Calculated properties

[rev-vdW-DF2] elementary step CHCHCC* → C₂H₂* + C2* on RhAl(110) with mixed Al/Rh termination (remark: not checked against measurements): reaction energy E_rxn, non-interacting separate adsorbates = -0.02 eV
[harmonic transition-state theory on rev-vdW-DF2] loss of the cyclo-CCHCHCHCH ligand from Mo(cyclo-CCHCHCHCH)(CH₂CHCH₂)(CO)₂* to the Mo(321) surface, leaving Mo(CH₂CHCH₂)(CO)₂* (remark: this method missed its lab check on barriers; the saddle has no imaginary mode on a rigid slab): log10 of the forward rate coefficient in s⁻¹ at 200 °C = 4.8, log10 of the forward rate coefficient in s⁻¹ at 300 °C = 6.3, log10 of the forward rate coefficient in s⁻¹ at 400 °C = 7.3, log10 of the reverse rate constant in s⁻¹ at 300 °C, per site at unit coverages = -0.2
[ωB97M-V//r²SCAN+rVV10] β-Si₃N₄(0001) with 6.0 OH/nm² and 6.0 NH/nm², reaction Ru(dmbd)(CO)3 → Ru(dmbd)(CO)2* + CO (Ru(dmbd)(CO)3 = tricarbonyl(2,3-dimethylbutadiene)ruthenium), 1.50 nm² supercell (remark: not checked against measurements; the slab has a lower form): ΔE, separated reactants → adsorbed products = 0.36 eV, overall energy change of reaction from isolated reactants to isolated products = 0.56 eV, byproduct desorption energy, E_des = 0.20 eV
[HSE06+D3(BJ)//r²SCAN+rVV10] a 4-atom Au cluster on bare GaN(10-10), unreacted with the surface (remark: the same calculation in r2SCAN+rVV10 missed its lab check; a larger cell may hold a lower, longer shape): energy of the heaped or upright form less the flat-lying form = 0.01 eV
[transition-state theory on r²SCAN+rVV10] bare W(110) surface, reaction C11H19O2* + H2O → Hthd + OH* at a full inhibitor layer of 2,2,6,6-tetramethyl-3,5-heptanedione (enol) (bound by Hthd → C11H19O2* + ½ H2; 1.3 per nm²), supercell area 1.48 nm², p_gas = 10 Pa (remark: this method missed its lab check on layers' densities and losses): Arrhenius activation energy for desorption of the gaseous product at 250 °C = 2.93 eV, log10(A_des / s⁻¹) for the gaseous product at 250 °C = 21.4, log10(k_des/s⁻¹) of the gaseous product at 250 °C = -6.8
[RPBE on rescaled rev-vdW-DF2 geometries] subsurface interstitial Cl under the Rh(100) surface, 1.7 Cl atoms/nm², most stable site 2.15 to 4.3 Å deep (remark: the same calculation in rev-vdW-DF2 missed its lab check on pure metals; a host atom moved far off its site): reaction energy for HCl(g) → Cl(absorbed) + ½ H₂(g) (negative if exothermic) = 5.56 eV, relative energy vs. surface Cl = 6.52 eV
[transition-state theory on optB88-vdW//r²SCAN+rVV10] amorphous SiO₂ with 4.1 OH/nm², MoCl5 adsorbed on a full inhibitor layer of butanoic acid (bound by nPrCOOH + OH* → C4H7O2* + H2O; 3.4 per nm²), less one molecule per cell,, supercell area 1.45 nm², p_gas = 10 Pa (remark: not checked against measurements; one patch of a glass that a learned potential made; the slab has a lower form; with estimated vibrations): log10 of the equilibrium fractional coverage by the intact molecule at 400 °C, ignoring reactions = -4.2
[rev-vdW-DF2] the reaction O2* → 2 O* on Ru(0001) precovered with 1.9 (EtCp) per nm², 1.59 nm² cell (remark: not checked against measurements; an adsorbed state may be short-lived): reaction energy E_rxn, non-interacting separate adsorbates = -3.35 eV
[rev-vdW-DF2] adsorbed N atom on the Si-terminated tetragonal MoSi₂(112) surface precovered with 16.9 Si atoms/nm², surface cell area 1.24 nm² (remark: the surface itself rearranges; the layer rearranges into a lower form than its reference; the layer has a lower arrangement that the search missed): minimum adsorbate–surface N–Si distance = 1.81 Å
[ωB97M-V//ωB97X-D3(BJ)] gas-phase dissociation CH2(SiMe3)2 → (CH3)3SiCHSi(CH3)3 + H, parent molecule: bis(trimethylsilyl)methane (remark: not checked against measurements): D_0 = 4.20 eV
[LAK on r²SCAN geometries] amorphous InGaZnO4 of low density (4.75 g/cm³), O atom (bonded to 2 In, 1 Ga and 1 Zn; 3.26 Å from the defect) at an O vacancy (charge +2; the missing O was bonded to 1 In, 1 Ga and 1 Zn; nearest metals Zn at 2.0 Å, In at 2.3 Å, Ga at 2.9 Å, Zn at 3.2 Å and Ga at 3.3 Å) (remark: such values missed their lab check; a learned potential made the glass; the sign means little, as η is near 1): NQCC C_Q for ¹⁷O = -1.27 MHz
[HSE06 (relaxed in HSE06)] Cl on O's site in amorphous In-Ga-Zn oxide (In:Ga:Zn = 1:1:4), at an O site originally bonded to Ga at 1.84 Å, Zn at 1.99 Å, In at 2.18 Å, Zn at 2.25 Å, Fermi level at the conduction band minimum, against ½Cl2 and ½O2 (remark: a learned potential made the glass; not checked against measurements; one site in one model): ΔE_f (charge +1) = 2.07 eV, ΔE_f (charge -1) = 2.82 eV
[r²SCAN+rVV10] Be,O-codoped wurtzite Al₀.₆₇Sc₀.₃₃N with 4.17% of the cation sites occupied by Be and 4.17% of the anion sites by O, zero external stress, single Al₃₀Sc₁₆Be₂N₄₆O₂ SQS cell, lowest-lying free (unconstrained) switching path found, 48-f.u. cell (remark: not checked against measurements): polarization switching barrier = 57.5 meV per formula unit
[PBEsol on r²SCAN+rVV10 geometries] Be in place of Ga at the 180° domain wall on (10-10) in wurtzite GaN, the zigzag inversion boundary IDB*, charge -1, one defect per 99 Å² of wall, wall moving held flat (remark: not checked against measurements; uncorrected for its images' field, which can attract the wall): E_b (wall step through the defect, easier direction) = 3.131 eV, activation energy of the single wall step that crosses the defect, taken in the harder direction = 3.247 eV, ΔE_barrier for the DW to pass the defect, overall, easier direction = 3.436 eV, overall DW propagation barrier across the defect site (harder direction) = 3.436 eV
[HSE06 on r²SCAN+rVV10 geometries] ZrO₂ + 3.12 at.% Sr (cation basis), orthorhombic Pbca, antipolar, with 1.56% of O sites empty to balance the dopant charge, in-plane cell vectors of the polar phase's (111) plane scaled by +3% biaxial strain, own orientation of lowest energy, one special quasi-random Zr₃₁SrO₆₃ cell (remark: not checked against measurements): highest occupied level relative to that of the polar Pca2_1 film, aligned at the anions = -0.03 eV, CBO with respect to the polar Pca21 film, aligned at the anions = 0.04 eV
[PBEsol] Al₄Ca (I4/mmm, #139), jump of one host Al atom into a neighboring Al vacancy, Al(4e) → equivalent Al(4e), d = 2.55 Å, jump vector (0, 0, 0.23) in units of a, b, c (remark: not checked against measurements): energy barrier E_b = 0.05 eV
[scalar-relativistic Hartree-Fock] isolated Cl⁰–Ru⁰ atom pair, lowest electronic state found, relative to the separated-atom limit (remark: not checked against measurements): potential energy of interaction with the atoms 1.2 Å apart = 44.76 eV, potential energy of interaction with the atoms 1.3 Å apart = 29.32 eV, potential energy of interaction with the atoms 1.4 Å apart = 18.92 eV, potential energy of interaction with the atoms 1.5 Å apart = 11.70 eV, potential energy of interaction with the atoms 1.6 Å apart = 6.811 eV, potential energy of interaction with the atoms 1.8 Å apart = 1.288 eV
[r²SCAN+rVV10] Hf(OtBu)4 adsorbed on bare TiN(100), coverage 0.56 per nm², intact: net Bader charge of the adsorbate = -0.58 e, work function change upon adsorption = -0.78 eV
[a mean-field microkinetic model on r²SCAN+rVV10//rev-vdW-DF2 (worse than guessing on published processes)] thermal ALD of Cu on Cu(111) from Cu(dmap)2, then SiH4, doses: 10 Pa for 2 s then 100 Pa for 10 s, with 5 s purges, dmap: 1-dimethylamino-2-propoxide (remark: this model missed its lab check; depends on steps whose barriers are unknown; the precursor already loosens a ligand as it lands; the model has no sink for the precursor's carbon, so any that stays limits growth; unlimited, CVD-like growth from an endless supply of gas, with solid Si favoured): net Cu growth per cycle at 100 °C = 330 atoms/nm², net Cu growth per cycle at 200 °C = 5500 atoms/nm²
[PBEsol] Si-terminated fluorite CoSi2(111) / Si-terminated fluorite NiSi2(111) junction, stacking listed from the bottom, up to 0.7% strain, close-packed rows aligned (remark: the same calculation in r2SCAN missed its lab check; an idealized interface): interfacial work of adhesion between the CoSi₂ underlayer and the NiSi₂ overlayer = 3.11 J/m2
[detailed balance with unit sticking on optB88-vdW//rev-vdW-DF2] N(CH3)3 adsorbed on Al/Co-terminated CoAl(110) (remark: the same calculation in rev-vdW-DF2 missed its lab check on binding energies): log10 of the thermal desorption rate constant k_des in s⁻¹ at 200 °C = 6.7, log10 of the thermal desorption rate constant k_des in s⁻¹ at 300 °C = 8.4, log10 of the thermal desorption rate constant k_des in s⁻¹ at 400 °C = 9.5
[r²SCAN+rVV10] O2 adsorbed on a free monolayer of MoS2, coverage 0.72 per nm², intact: net Bader charge of the adsorbate = -0.01 e, vacuum-level change caused by the adsorbate = -0.02 eV, modulus of the adsorbate's Hirshfeld-projected spin magnetic moment = 1.99 μ_B
[optB88-vdW//rev-vdW-DF2] AlH(EtCp) adsorbed on Al/Ir-terminated IrAl(110) (remark: the same calculation in rev-vdW-DF2 missed its lab check): reaction energy of formation from solid aluminum, gaseous CH₄ and gaseous H₂ = 4.30 eV
[PBEsol + Boltzmann transport with a constant mean free path] W₂B (I4/mcm, #140), geometry optimized at the r²SCAN level (remark: the same calculation in r2SCAN missed its lab check; the lattice has imaginary phonons at 295 K in one or more functionals): ordinary Hall coefficient for B ∥ a and ω_cτ ≪ 1 at 295 K (R_H < 0 for electrons) = -1.77 ×10⁻¹⁰ m³/C, ordinary weak-field Hall coefficient at 295 K with the field along the c axis (negative for electron-like carriers) = 0.109 ×10⁻¹⁰ m³/C, ordinary Hall coefficient R_0 in the weak-field limit at 295 K, averaged over directions (negative for electron-like carriers) = -1.15 ×10⁻¹⁰ m³/C
[ωB97M(2)//PBE0-D3(BJ)] gas-phase reaction SiBr(CH3)3 → Si(CH2)(CH3)2 + HBr (remark: not checked against measurements): ΔH_r(T = 298 K) = 324.3 kJ/mol
[rev-vdW-DF2] cyclo[CCH₂CCHCHCHCHCH] ring adsorbed on Si-terminated PtSi(011) (b < a < c setting): net Bader charge of the adsorbate = -1.19 e, adsorbate-induced work function change, one adsorbate per 1.58 nm² = -0.64 eV, highest adsorbate normal-mode frequency (harmonic approximation) = 3059 cm⁻¹
[r2SCAN] amorphous Ga2O3, O atom (bonded to 3 Ga; 3.91 Å from the defect) at an O vacancy (charge 0; the missing O was bonded to 3 Ga; nearest metals Ga at 1.3 Å, Ga at 1.7 Å, Ga at 2.4 Å, Ga at 3.3 Å and Ga at 3.7 Å) (remark: such values missed their lab check; a learned potential made the glass): NQCC C_Q for ¹⁷O = 7.14 MHz, EFG asymmetry parameter η = 0.17
[transition-state theory on optB88-vdW//r²SCAN+rVV10] Cu₂O(100) surface bearing 5.6 bridging OH groups per nm², representing the native oxide of copper, HfCl4 adsorbed on a full inhibitor layer of acetic acid (bound by AcOH + OH* → C2H3O2* + H2O; 5.6 per nm²), less one molecule per cell,, supercell area 1.43 nm², p_gas = 10 Pa (remark: not checked against measurements; with estimated vibrations): log10 of the equilibrium fractional coverage by the intact molecule at 250 °C, ignoring reactions = 0.0
[PBEsol] B1-phase Al₀.₆₇Sc₀.₃₃N with Ti occupying 6.25% of the cation sites and 2.08% of the cation sites vacant for charge compensation, fully relaxed, single Al₂₈Sc₁₆Ti₃N₄₈ SQS (remark: the same calculation in r2SCAN+rVV10 missed its lab check): energy difference from the wurtzite phase, E − E_wurtzite = -20.9 meV per formula unit
[HSE06 on r²SCAN geometries] amorphous mixed oxide of indium, gallium and zinc in the atomic proportions 5:1:6, In atom (bonded to 5 O; 3.77 Å from the defect) at interstitial H (charge -1; as H on metal; nearest metals In at 2.1 Å, In at 2.2 Å, In at 2.2 Å, In at 2.9 Å and Zn at 2.9 Å) (remark: such values missed their lab check, which had only other elements; a learned potential made the glass; usually not the lowest form at this charge): indium-115 quadrupolar coupling C_Q = 202 MHz
[rev-vdW-DF2 on r²SCAN+rVV10 geometries] one Rh atom on free-standing monolayer h-BN with a six-atom hole (one ring) whose 6 rim atoms each carry one H (remark: not checked against measurements; leaving the opening costs more): barrier to cross the sheet from its most stable binding site = 0.82 eV
[HSE06 on r²SCAN geometries] amorphous oxide of In and Zn in the atomic ratio 1:2, O atom (bonded to 1 In and 3 Zn; 2.71 Å from the defect) at interstitial H (charge -1; as a hydroxyl; nearest metals Zn at 2.5 Å, Zn at 2.5 Å, In at 2.5 Å, Zn at 2.6 Å and Zn at 2.8 Å) (remark: such values missed their lab check; a learned potential made the glass; metals trap two of the electrons, and in HSE06 such forms are almost never as stable as charge +1): NQCC C_Q for ¹⁷O = -2.04 MHz